## AuPt₉ in C2/m, (001) surface
PET-MAD results
transition-state energy for splitting H2O by a learned potential, which relaxed the structures: 0.17 eV
adsorption energy of whole H2O by a learned potential, which relaxed the structures: -0.58 eV
energy of H2O's fragments side by side by a learned potential, which relaxed the structures: 0.14 eV

## CrV₃B₄ in Amm2, (001) surface
PET-MAD results
transition-state energy for splitting H2O by a learned potential, which relaxed the structures: -0.79 eV
adsorption energy of whole H2O by a learned potential, which relaxed the structures: -1.07 eV
energy of H2O's fragments side by side by a learned potential, which relaxed the structures: -2.31 eV